Q: What does r²SCAN+rVV10 give for Na3La2UTe6 (C2/m, #12)?
A: The volume per atom is 33.8 Å³ per atom.

Task: estimate the r²SCAN+U+rVV10 result for V3As2O9 (P4bm, #100).
Answer: closest V–O contact distance 1.61 Å and closest As–O contact distance 1.79 Å

Q: What does r²SCAN give for NbW5 (Cmmm, #65)?
A: The average QTAIM atomic volume of Nb is 13.5 Å³ and the average QTAIM atomic volume of W is 16.7 Å³.

Task: estimate the r²SCAN result for LaPd2Al4Si (P4/nmm, #129).
Answer: Vzz at the La nucleus 12.6 ×10²¹ V/m², asymmetry parameter of the electric field gradient at La 0.00, magnitude of the La quadrupole coupling constant 62.5 MHz, frequency of the uppermost La NQR line 13.4 MHz, Vzz at the Al nucleus 1.67 ×10²¹ V/m² and asymmetry parameter of the electric field gradient at Al 0.48